Formula & Space group & Case & Theory & Result \\
\hline
monoclinic TiGeSi & #15 & +0.8% biaxial strain in the (001) plane & BLYP & average DOS within approximately ±0.2 eV of the Fermi level 0.379 states/eV per atom; ΔE vs. the undeformed cell 1.222 meV per atom; mean biaxial stress (tension positive) 1.351 GPa \\
tetragonal La4InSnSi4 & #83 & - & DFT (PBE) & average DOS within approximately ±0.2 eV of the Fermi level 0.458 states/eV per atom \\